First-principles data

RuWO₅ [Pmma] by PBEsol → volume 13 Å3/atom
Au4Cu [I4/m] by PET-OMat-S (machine-learned potential) → volume 17 Å3/atom
Na10AsPO8Te2 [P-4m2] by r2SCAN → volume 19 Å3/atom
Pd₃Ag [P6₃/mmc] by PBEsol → volume 15 Å3/atom